- AgAlGe2O6 (C2/c): r2SCAN meta-GGA static relative permittivity 7.5
- La4N2Te2Se (C2/m), conduction-band electrons: r2SCAN + spin-orbit coupling (remark: The undoped crystal's own electrons and holes change the coefficient by 10 μV/K or more up to 10¹⁸ per cm³ at 900 K, and the second set's often at heavier doping and lower temperature too. Those values hang on the gap, and on giving electrons and holes the same relaxation time. r2SCAN usually makes a gap too narrow. HSE06 gives these bands a gap of 1.21 eV) absolute Seebeck coefficient S(T = 900 K) at doping level N = 1e+18 cm⁻³ -351 uV/K, absolute Seebeck coefficient S(T = 900 K) at doping level N = 1e+19 cm⁻³ -472 uV/K, absolute Seebeck coefficient S(T = 900 K) at doping level N = 1e+20 cm⁻³ -281 uV/K, absolute Seebeck coefficient S(T = 900 K) at doping level N = 1e+21 cm⁻³ -85 uV/K
- MgInBr3 (Pnma): r2SCAN and r2SCAN+rVV10 maximum polar LO phonon wavenumber 297 1/cm
- Ni3B7O13I (F-43c), evaluated at temperature T = 300 K: r2SCAN+U phonon frequency below which 50% of the heat is carried for a grain size of 100 nm 191 1/cm, phonon frequency below which 90% of the heat is carried for a grain size of 100 nm 697 1/cm
- AgZn2GaO4 (I-42m), evaluated at temperature T = 300 K: r2SCAN meta-GGA lattice thermal conductivity κL 3.7 W/m·K, lattice thermal conductivity κ_pure of isotopically pure material 3.8 W/m·K, lattice contribution to the thermal conductivity with 100 nm grains 3.1 W/m·K, phonon thermal diffusivity Dph 1.4 mm²/s, ρc_v 2.66 MJ/(m³ K), Cv-weighted anharmonic phonon linewidth as % of frequency 2.6
- thortveitite-type In2Ge2O7 (C2/m): r2SCAN meta-GGA dominant Raman mode frequency 822 1/cm, integrated intensity of the strongest Raman line as a percentage of the total 17, scattering efficiency of the strongest Raman-active phonon 38 ×10⁻⁹ per cm per sr, Raman scattering efficiency integrated over the whole spectrum 220 ×10⁻⁹ per cm per sr, average electronic permittivity εel 3.59
- MgAgAs-type ErNiSb, conduction-band electrons: r2SCAN + spin-orbit coupling (remark: The undoped crystal's own electrons and holes change the coefficient by 10 μV/K or more up to 10¹⁹ per cm³ at 600 K and up to 10²⁰ at 900 K, and the second set's often at heavier doping and lower temperature too. Those values, of which some even have their sign reversed, hang on the gap, and on giving electrons and holes the same relaxation time. In the DFT code and without spin-orbit coupling, HSE06 gives these bands a gap of 0.42 eV) maximum S²σ/τ at room temperature 23 ×10¹⁰ W/(m K² s), maximum S²σ/τ at 600 K 58 ×10¹⁰ W/(m K² s), maximum S²σ/τ at 900 K 97 ×10¹⁰ W/(m K² s)
- Fe3Ir4 (I4/mmm): DFT (PBEsol) current-weighted MFP at room temperature 2.8 nm, spin polarisation of the current towards the majority spin 17 %
- AgMn3O8 (C2/m), evaluated at temperature T = 600 K: r2SCAN+U κL along a 2.3 W/m·K, κph ∥ b 2.7 W/m·K, κ_lat (c axis) 1.7 W/m·K
- Cd2GeSiAs4 (I-4): r2SCAN+rVV10 average phonon frequency of the Cd atoms 101 1/cm, average phonon frequency of the Ge atoms 188 1/cm, average phonon frequency of the Si atoms 334 1/cm, average phonon frequency of the As atoms 176 1/cm
- MnGa2MoO6 (C2/c): r2SCAN+U and HSE06 frequency of the strongest IR mode 602 1/cm, IR intensity of the most intense mode 1797 km/mol, total integrated IR intensity 8164 km/mol, maximum polar LO phonon wavenumber 800 1/cm
- CaZn2P2 (P-3m1): r2SCAN meta-GGA 1D u_rms(Ca) at 0 K 0.051 Å, 1D u_rms(Zn) at 0 K 0.047 Å, 1D u_rms(P) at 0 K 0.048 Å
- Mg6Al7 (R-3m), Al 2p core level, reference: aluminium, in space group 225: r2SCAN meta-GGA core-electron binding energy (CEBE) measured from the Fermi level 72.25 eV, core-level ΔEb -0.45 eV, core-level shift in the initial-state approximation -0.30 eV, final-state contribution to the CLS -0.15 eV
- CaBiO3 (R3), evaluated at temperature T = 600 K: r2SCAN meta-GGA cutoff frequency for 50% of the phonon heat transport 47 1/cm, cutoff frequency for 90% of the phonon heat transport 111 1/cm
- Ca4RuO6 (R-3c): r2SCAN meta-GGA mean onsite force constant of the calcium atoms 133 N/m, mean onsite force constant of the ruthenium atoms 545 N/m, mean onsite force constant of the oxygen atoms 160 N/m
- Ca6Ge2NF (Fm-3m), hole-type charge carriers: r2SCAN + spin-orbit coupling (remark: The undoped crystal's own electrons and holes change the coefficient by 10 μV/K or more up to 10¹⁸ per cm³ at 600 K and up to 10¹⁹ at 900 K, and the second set's often at heavier doping and lower temperature too. Those values hang on the gap, and on giving electrons and holes the same relaxation time. r2SCAN usually makes a gap too narrow. HSE06 gives these bands a gap of 0.66 eV) maximum S²σ/τ at room temperature 6.4 ×10¹⁰ W/(m K² s), maximum S²σ/τ at 600 K 22 ×10¹⁰ W/(m K² s), maximum S²σ/τ at 900 K 43 ×10¹⁰ W/(m K² s)